First-principles data

Task: estimate the HSE06 on r2SCAN geometries result for a Ga atom (bonded to 4 O at 1.79 to 1.92 Å) in amorphous ternary oxide containing indium and gallium in a mole ratio of 1 to 2 (quenched, defect-free, sample ID 7) (remark: such values missed their lab check; a learned potential made the glass).
Answer: ⁷¹Ga quadrupole coupling constant (C_Q) 30.9 MHz

Task: estimate the LAK on r2SCAN geometries result for a Ga atom (neighbours O at 1.82, 1.83 and 1.93 Å; H at 1.63 Å; nearest metal Ga at 3.05 Å; 1.63 Å from the defect) at an O vacancy holding one H (charge +1; as H on metal; the missing O was bonded to 1 Ga and 2 Zn; nearest metals Ga at 1.7 Å, Zn at 2.0 Å, Zn at 2.2 Å, Zn at 2.9 Å and Zn at 3.8 Å) in amorphous Ga-Zn oxide (Ga:Zn = 1:1) (remark: such values missed their lab check; a learned potential made the glass).
Answer: ⁷¹Ga quadrupole coupling constant (C_Q) 15.4 MHz and ηQ 0.57

Task: estimate the HSE06 on r2SCAN geometries result for a Ga atom (bonded to 4 O at 1.81 to 1.87 Å) (the highest in coupling of 3 such) in amorphous ternary oxide containing gallium and zinc in a mole ratio of 2 to 1 (quenched, defect-free, sample ID 5) (remark: such values missed their lab check; a learned potential made the glass).
Answer: ⁷¹Ga quadrupole coupling constant (C_Q) 17.2 MHz

Q: What does r²SCAN give for a Ga atom (bonded to 4 O at 1.81 to 1.87 Å) in a-InGaZnO (In:Ga:Zn = 1:1:4) (quenched, defect-free, sample ID 5) (remark: such values missed their lab check; a learned potential made the glass)?
A: The ⁷¹Ga quadrupole coupling constant (C_Q) is 17.2 MHz and the ηQ is 0.62.

Q: What does r²SCAN give for a Ga atom (bonded to 5 O; 3.67 Å from the defect) at interstitial H (charge -1; as H on metal; nearest metals In at 1.7 Å, In at 3.0 Å, Ga at 3.1 Å, Ga at 3.3 Å and Ga at 3.6 Å) in amorphous In-Ga-Zn oxide (In:Ga:Zn = 2:3:1) (remark: such values missed their lab check; a learned potential made the glass; usually not the lowest form at this charge; the sign means little, as η is near 1)?
A: The ⁷¹Ga quadrupole coupling constant (C_Q) is 10.5 MHz and the ηQ is 0.95.

Task: estimate the LAK on r2SCAN geometries result for a Ga atom (bonded to 5 O; 3.34 Å from the defect) at two interstitial H from a split H2 (charge 0; as one H on metal and a hydroxyl; the metals nearest to either H are Zn at 1.7 Å, Zn at 1.7 Å, Zn at 2.3 Å, Ga at 2.4 Å and Ga at 2.6 Å) in low-density a-InGaZnO4 model with ρ = 5.53 g·cm⁻³ (remark: such values missed their lab check; a learned potential made the glass).
Answer: ⁷¹Ga quadrupole coupling constant (C_Q) 18.2 MHz

Q: What does LAK on r2SCAN geometries give for a Ga atom (bonded to 4 O; to 5 O without the defect; 2.47 Å from the defect) at interstitial H (charge -1; as H on metal; nearest metals In at 1.8 Å, Ga at 2.5 Å, Ga at 2.8 Å, Ga at 2.9 Å and Ga at 3.0 Å) in amorphous ternary oxide containing indium and gallium in a mole ratio of 2 to 1 (remark: such values missed their lab check; a learned potential made the glass; usually not the lowest form at this charge; includes a lasting rearrangement of the glass)?
A: The ⁷¹Ga quadrupole coupling constant (C_Q) is -16.6 MHz.

Task: estimate the HSE06 on r2SCAN geometries result for a Ga atom (bonded to 5 O; 3.99 Å from the defect) at an O vacancy holding one H (charge -1; as H on metal; the missing O was bonded to 2 Ga and 1 Zn; nearest metals Ga at 1.6 Å, Ga at 1.6 Å, Zn at 2.3 Å, Ga at 2.9 Å and Ga at 3.1 Å) in amorphous ternary oxide containing gallium and zinc in a mole ratio of 5 to 1 (remark: such values missed their lab check; a learned potential made the glass; metals trap two of the electrons).
Answer: ⁷¹Ga quadrupole coupling constant (C_Q) -9.3 MHz